crystal  symmetry  system  method  remark  result
c-indium oxide  -  interstitial Mg atom  HSE06  -  closest magnesium–oxygen distance, charge state +2 2.10 Å
rutile TiO2  P42/mnm  Mg on Ti's site  DD-RSH-CAM  -  closest magnesium–oxygen distance, charge state 0 1.94 Å; displacement of Mg from the lattice site in charge state 0 0.24 Å; closest magnesium–oxygen distance, charge state -2 2.06 Å; displacement of Mg from the lattice site in charge state -2 0.00 Å
zirconia (ZrO2)  Pca21  Mg substitutional on Zr  r2SCAN  this charge state isn't settled  closest magnesium–oxygen distance, charge state +1 1.95 Å; displacement of Mg from the lattice site in charge state +1 0.30 Å